compound & case & functional & remark & result \\
\hline
a bilayer of HfSSe (S-Hf-Se from the bottom) on SnS2 in AbC AbC stacking & sites lettered from the bottom, anions in capitals, strained to a common lattice & HSE06 on r2SCAN+rVV10 geometries & not checked against measurements & calculated electronic band gap 1.29 eV \\
Y,Mo-codoped polar orthorhombic HfO$_{2}$ (Pca2₁) with 12.5% Y and 6.25% Mo on the cation sites & stress-free, one quasi-random Hf26Y4Mo2O64 cell & HSE06 on r2SCAN+rVV10 geometries & not checked against measurements & calculated electronic band gap (counting any defect levels) 3.01 eV \\
perovskite BaTiO3 with 1 Sc for Ti and 1 interstitial H in 8 formula units & lowest arrangement found, stress-free, space group P1 & HSE06 on r2SCAN+rVV10 geometries & not checked against measurements & calculated electronic band gap 3.82 eV \\
antipolar Pbca-ZrO$_{2}$ with 6.25% of the host cations replaced by thulium and 1.56% of the oxygen sites left vacant to compensate & stress-free, one quasi-random Zr30Tm2O63 cell & HSE06 on r2SCAN+rVV10 geometries & not checked against measurements; 4f levels left out & calculated electronic band gap (counting any defect levels) 4.92 eV \\
rock salt ZnO with Na on 4.17% of the cation sites and Al on 4.17% of the cation sites & stress-free, one quasi-random Zn44Na2Al2O48 cell & HSE06 on r2SCAN+rVV10 geometries & this method missed its lab check & calculated electronic band gap (counting any defect levels) 2.84 eV \\
an antiparallel bilayer of GaSe-type InTe in AbbA BaaB stacking & sites lettered from the bottom, anions in capitals & rev-vdW-DF2 with spin-orbit coupling & not checked against measurements & calculated electronic band gap 0.82 eV \\
a bilayer of α-In2Se3-type In2S3 (fourfold side up) on α-In2Se3-type In2S3 (fourfold side down) in AbBcA BaCcB stacking & under a vertical pressure of 2 GPa, sites lettered from the bottom, anions in capitals & HSE06 on r2SCAN+rVV10 geometries & not checked against measurements; a layer's own planes slip at some shifts, so it may keep its form only by symmetry & calculated electronic band gap 1.74 eV \\
P21/c ZrO$_{2}$ with 9.38% of the cations replaced by Sc and 9.38% by V & stress-free, one quasi-random Zr26Sc3V3O64 cell & HSE06 on r2SCAN+rVV10 geometries & not checked against measurements & calculated electronic band gap (counting any defect levels) 3.44 eV \\
AbC AbC stacking configuration of the parallel MgCl$_{2}$-on-PtS$_{2}$ bilayer & sites lettered from the bottom, anions in capitals, strained to a common lattice & HSE06 on r2SCAN+rVV10 geometries & not checked against measurements & calculated electronic band gap 2.61 eV \\
P21/c Hf$_{0.5}$Zr$_{0.5}$O$_{2}$ with 3.12% of the cations replaced by Ca and 3.12% by W & stress-free, one quasi-random Hf15Zr15CaWO64 cell & HSE06 on r2SCAN+rVV10 geometries & not checked against measurements & calculated electronic band gap (counting any defect levels) 3.75 eV \\
antipolar o-ZrO$_{2}$ (Pbca) with 6.25% of cation sites occupied by Sc and 3.12% by Mo & stress-free, one quasi-random Zr29Sc2MoO64 cell & LDA & not checked against measurements & calculated electronic band gap (counting any defect levels) 1.98 eV \\
antipolar Pbca-ZrO$_{2}$ with 6.25% of the host cations replaced by calcium and 3.12% of the oxygen sites left vacant to compensate & clamped to the polar phase's (111) plane at +2% biaxial strain, in its own lowest orientation, one quasi-random Zr30Ca2O62 cell & HSE06 on r2SCAN+rVV10 geometries & not checked against measurements & calculated electronic band gap (counting any defect levels) 5.23 eV \\